First-principles data

Formula	Space group	System	Theory	Remark	Substitutional energy [eV]
MgLa2GeO6	R-3, no. 148	lanthanum-site tantalum, on 1 of 6 sublattice sites	GGA-PBEsol	-	4.36
Y5AgZn2	Fmmm, no. 69	zinc-site aluminum, on 1 of 8 sublattice sites	r²SCAN+SOC	-	-0.22
CaSnN2	I-42d, no. 122	nitrogen-site carbon, on 1 of 16 sublattice sites	HSE06	-	3.25
TaSn2S3Se3	P3m1	As substituting for Se (site 1 of 3), 1 in 12	rVV10	-	1.29
β-HgS	F-43m	Si substituting for Hg, 1 in 27	r²SCAN+D3(BJ)-ATM	doubtful	-0.01
TaRuCu	I4mm, no. 107	ruthenium-site manganese, on 1 of 9 sublattice sites	HSE06	doubtful: it includes the strain energy of another functional's geometry	2.64
NbMo3Se6Te2	P1, no. 1	selenium-site antimony (site 1 of 6), on 1 of 12 sublattice sites	r²SCAN+D3(BJ)	-	1.79
BaLaAuTe3	Cmcm, no. 63	gold-site cobalt, on 1 of 6 sublattice sites	MACE-MPA-0 (machine-learned potential)	-	0.96
enargite-type copper selenophosphate	-	selenium-site carbon (site 2 of 3), on 1 of 16 sublattice sites	MACE-MPA-0 (machine-learned potential)	-	2.25
distrontium stannate	Cmce, no. 64	tin-site indium, on 1 of 4 sublattice sites	GGA-PBEsol	-	2.61
ScZr3Co8	R3m	Ti substituting for Sc, 1 in 4	HSE06	-	0.15
CaTiN2	Pmmn, no. 59	nitrogen-site silicon (6-fold site), on 1 of 16 sublattice sites	r²SCAN	-	4.86
TiCo2Al2	R3m, no. 160	cobalt-site manganese (next to 6 Al and 6 Co), on 1 of 14 sublattice sites	GGA-PBEsol	-	0.35
WPt3	P6_3/mmc, no. 194	tungsten-site tantalum, on 1 of 6 sublattice sites	r²SCAN	-	-2.16
Mg2Rh6C	Fm-3m, no. 225	carbon-site germanium, on 1 of 4 sublattice sites	PET-OMat-S (machine-learned potential)	-	1.31
U2Co2In	P4/mbm, no. 127	uranium-site yttrium, on 1 of 12 sublattice sites	GGA-PBEsol	-	-1.15